DFT results

Q: What does PBE+D3(BJ) give for neutral antisite Se on the Mo sublattice in MoTiS3Se in #156 (periodic cell with 24 atoms) (remark: doubtful: the average over energy may be far from the value at the Fermi level itself, and can even change the other way)?
A: The electronic density of states near the Fermi level (within about 0.4 eV) is 0.423 states/eV per atom.

Task: estimate the revPBE+D3(BJ) result for the (010) surface of Ag2Cu3Al5 in C2/m (4.1 Å film).
Answer: electronic density of states near the Fermi level (within about 0.2 eV) 0.462 states/eV per atom

Q: What does LDA give for BiSb3Se2Te4 in Cm?
A: The electron band mass is 0.12 m_0.

Task: estimate the PET-OMat-S (machine-learned potential) result for a neutral B vacancy (site 3 of 3) in GaB5As6 in Pmm2 (24-atom cell, from the pure elements).
Answer: defect formation energy 1.78 eV

Task: estimate the PBEsol+D3(BJ) result for the (11-20) surface of MgCd3ZnTe5 in R3m (9.0 Å film).
Answer: electron affinity (EA) 3.49 eV

Task: estimate the PBEsol result for a (100)-oriented scandium aluminate surface in #12 (6.2 Å thick).
Answer: mean distance to the closest neighbouring atom 1.829 Å, distance between the top and bottom atomic planes of the slab 4.048 Å and shortest interatomic distance 1.767 Å

Task: estimate the PBE result for As substituting for Te in CaTe2 in Pa-3 (1 in 16).
Answer: net spin magnetisation per cell 1 Bohr magnetons and largest atomic spin magnetic moment 0.596 Bohr magnetons

Q: What does PBEsol give for Ce3ZrO8 in Pm-3m?
A: The theoretical density is 7.068 g/cm^3, the mean distance to the closest neighbouring atom is 2.261 Å, the unit cell dimension a is 5.316 Å, the mean separation ⟨d⟩ between cerium and its 8 closest neighbors is 2.324 Å and the mean separation ⟨d⟩ between zirconium and its 8 closest neighbors is 2.240 Å.

Task: estimate the PBE result for a S substitutional on I in PbFCl-type BaFI (1 out of 8).
Answer: energy of substitution 2.16 eV

Task: estimate the SevenNet-0 (machine-learned potential) result for SrY2B2O7 in R32.
Answer: arithmetic mean of the Voigt and Reuss shear moduli 12.71 GPa, E_Hill 35.67 GPa, elastic constant C11 85.40 GPa, elastic constant C12 51.75 GPa, elastic constant C13 45.33 GPa and elastic constant C33 96.73 GPa

Q: What does BLYP give for a (0001)-oriented Cu3InO2 surface in #166 (6.5 Å thick)?
A: The ionization potential (IP) is 4.62 eV.

Q: What does PBEsol give for an ultrathin sheet of Mo2W2Se3STe4?
A: The calculated E_gap is 1.26 eV.